First-principles data

S–In pair in 15-µm-thick silicon with a doping concentration of 1×10¹⁴ cm⁻³ by VASP (PBE, full mesh) → depth of the last level below the bottom of the conduction band 0.367 eV, log10 of the dark current density -17.7 A/cm²
Te in a 15 µm thick Si layer doped to 6 × 10¹⁴ cm⁻³ by VASP (PBE, full mesh) → depth of the last level below the bottom of the conduction band 0.352 eV, log10 of the dark current density -16.7 A/cm²